Computed values

Task: estimate the GGA-PBEsol result for TiSiN2O(010) surface [Cc] (film thickness 11.6 Å).
Answer: electron affinity 3.34 eV

Q: What does LDA give for the (100) facet of gallium aluminum arsenide Ga2AlAs3 [I-4m2] (film thickness 6.1 Å)?
A: The electron affinity is 4.98 eV.

Q: What does GGA-PBE give for ordered Sc0.5In0.5N(11-20) surface [R-3m] (film thickness 9.8 Å)?
A: The electron affinity is 3.71 eV.

Q: What does GGA-PBEsol give for a 2D sheet of zirconium telluride ZrTe5 [Cmcm] (number of layers: 2) (remark: doubtful: the k-points may have missed a band edge, or a crossing of bands)?
A: The electron affinity is 4.46 eV.